r2SCAN gives Cu2MgO3 in Pmmn, No. 59 a magnetic moment of 0.00 μB/atom.
r2SCAN predicts that a (011)-oriented Na2Se2O7 surface in P-1, No. 2 has a surface energy of 0.23 J/m2.
r2SCAN+U predicts that Sr8V6O19 in C2, No. 5 has a density of 5.15 g/cm³ and an energy above competing phases of 6 meV/atom.
r2SCAN+rVV10 predicts that CsCe(BO3)(CN2) in P-1, No. 2 has a density of 4.25 g/cm³, an energy above competing phases of 109 meV/atom and a cohesive energy of 6.10 eV/atom.
r2SCAN gives Fe2P3O10Cl in Pc a shear modulus of 21 GPa and a Young's modulus of 53 GPa.
r2SCAN+rVV10 gives CuCoIn2Se5 in P1, No. 1 an energy above competing phases of 72 meV/atom, a cohesive energy of 3.56 eV/atom and a states at Fermi level of 0.23 per eV per atom.
r2SCAN+rVV10 predicts that Cs2CeF6 in C2/c, No. 15 has a density of 5.08 g/cm³ and a cohesive energy of 4.93 eV/atom.
r2SCAN predicts that KFe4Sb12 in Im-3, No. 204 has a volume of 23.3 Å³/atom.
r2SCAN gives a (20-21)-oriented Ti2GeN surface in P63/mmc, No. 194 a surface energy of 1.63 J/m2.
r2SCAN predicts that a (111)-oriented Cu4TeSe5 surface in Pmmn, No. 59 has a surface energy of 0.27 J/m2.
r2SCAN gives SrFe5P3 in Cmcm, No. 63 a shear modulus of 58 GPa and a Young's modulus of 145 GPa.
HSE06 predicts that MgBeSiC2 in P3m1 has a calculated least direct gap of 4.05 eV.